DFT results

Crystal; Space group; Method; Remark; Energy of mixing ΔE_mix (reference states: BaSnO3 and BaNbO3, both in space group Pm-3m) [meV atom⁻¹]
Ba2NbSnO6; #225; hybrid DFT (HSE06); doubtful: it includes the strain energy of another functional's geometry; 75.96